First-principles data

Task: estimate the PBEsol result for Ba3Pd7Ag2 (#12).
Answer: density of states within about 0.4 eV of the Fermi level 0.336 states/eV per atom

Q: What does v2-sregTM give for Hf substituting for U in U2N3 (P-3m1) (1 in 12)?
A: The density of states within about 0.4 eV of the Fermi level is 0.795 states/eV per atom, the spin polarisation near the Fermi level is 73.47 %, the net spin moment of the cell is 16.03 μB and the largest spin moment on one atom is 1.551 μB.

Q: What does SOGGA give for a neutral Co-on-Ga antisite (site 1 of 3) in MnCo3Ga2 (#164) (supercell of 36 atoms)?
A: The density of states within about 0.4 eV of the Fermi level is 0.767 states/eV per atom, the spin polarisation near the Fermi level is 10.13 %, the net spin moment of the cell is 31.88 μB and the largest spin moment on one atom is 2.900 μB.

Task: estimate the r²SCAN+D3(BJ) result for Ta2WMo2S10 (Cm).
Answer: density of states within about 0.4 eV of the Fermi level 0.316 states/eV per atom

Q: What does rev-vdW-DF2 give for Pt2Sn3 (P63/mmc)?
A: The density of states within about 0.4 eV of the Fermi level is 0.342 states/eV per atom.

Q: What does PBEsol+SOC give for U3Cu4Ge4 (#12)?
A: The density of states within about 0.4 eV of the Fermi level is 1.496 states/eV per atom, the largest spin moment on one atom is 1.860 μB and the largest orbital moment on one atom, in size is 2.296 μB.

Q: What does PBEsol give for La-site Sc (next to 4 Ag, 6 La and 4 Zn) in La4AgZn3 (#123) (1 in every 16 substituted)?
A: The density of states within about 0.4 eV of the Fermi level is 0.960 states/eV per atom.

Q: What does r2SCAN give for the neutral Zn vacancy in NiAu2Zn (#123) (supercell of 32 atoms) (remark: doubtful)?
A: The density of states within about 0.4 eV of the Fermi level is 0.476 states/eV per atom.

Q: What does rVV10 give for Zr-site Ti in Zr2Si (dizirconium silicide) (#140) (1 in every 16 substituted)?
A: The density of states within about 0.4 eV of the Fermi level is 0.624 states/eV per atom.

Q: What does r2SCAN give for Al-site As in A15 V3Al (with 12.5% arsenic)?
A: The density of states within about 0.4 eV of the Fermi level is 1.198 states/eV per atom, the spin polarisation near the Fermi level is -15.36 %, the net spin moment of the cell is 12.06 μB and the largest spin moment on one atom is 0.441 μB.

Task: estimate the PBEsol result for Bi-site Sn (site 2 of 2) in MgFeBi2O6 (#146) (1 in every 8 substituted).
Answer: density of states within about 0.4 eV of the Fermi level 0.283 states/eV per atom, spin polarisation near the Fermi level -89.10 %, net spin moment of the cell 11 μB and largest spin moment on one atom 3.785 μB

Q: What does r2SCAN give for a neutral C interstitial defect in Y3PtGa3Sn2 (#157) (supercell of 27 atoms)?
A: The density of states within about 0.4 eV of the Fermi level is 0.387 states/eV per atom.

Task: estimate the r²SCAN+rVV10+SOC result for Zr12V11BiC4 (R3m).
Answer: density of states within about 0.4 eV of the Fermi level 1.154 states/eV per atom

Task: estimate the GAM result for Ti4Pd4Au3 (#139).
Answer: density of states within about 0.4 eV of the Fermi level 0.876 states/eV per atom

Q: What does PBEsol give for Ni-site Li (site 1 of 2) in Ni3Au (#139) (with 6.67% lithium)?
A: The density of states within about 0.4 eV of the Fermi level is 1.412 states/eV per atom, the spin polarisation near the Fermi level is -53.32 % and the largest spin moment on one atom is 0.519 μB.

Q: What does PBEsol give for Ni-site Zn in AuNiBi (#216) (1 in every 8 substituted) (remark: doubtful)?
A: The density of states within about 0.4 eV of the Fermi level is 0.492 states/eV per atom.

Q: What does PBEsol give for Ca-site Sr in CaCuIn2 (#63) (1 in every 8 substituted)?
A: The density of states within about 0.4 eV of the Fermi level is 0.344 states/eV per atom.

Q: What does HISS give for Li substituting for Ga in HfNiGa (P-62m) (1 in 9)?
A: The density of states within about 0.4 eV of the Fermi level is 0.305 states/eV per atom.

Q: What does LDA give for Bi substituting for Sc (11-fold site) in Sc4TeSe (P21/m) (1 in 16)?
A: The density of states within about 0.4 eV of the Fermi level is 0.967 states/eV per atom.

Task: estimate the mTASK result for the neutral C vacancy in TiTaCN (#160) (supercell of 28 atoms).
Answer: density of states within about 0.4 eV of the Fermi level 0.337 states/eV per atom

Q: What does r²SCAN+rVV10 give for a neutral Sc-on-Zn antisite in Sc4Pd2NiZn (R-3m) (32-atom cell)?
A: The density of states within about 0.4 eV of the Fermi level is 0.758 states/eV per atom.

Q: What does r²SCAN-L give for a neutral Ru-on-Ge antisite in Ru4Zn2GaGe (P4/mmm) (32-atom cell)?
A: The density of states within about 0.4 eV of the Fermi level is 1.088 states/eV per atom.

Q: What does HSE06 give for Ti2RuB2 (#127)?
A: The density of states within about 0.4 eV of the Fermi level is 0.141 states/eV per atom.

Q: What does PBEsol give for Si-site Ga in CaPd2GeSi (#107) (1 in every 5 substituted)?
A: The density of states within about 0.4 eV of the Fermi level is 0.516 states/eV per atom.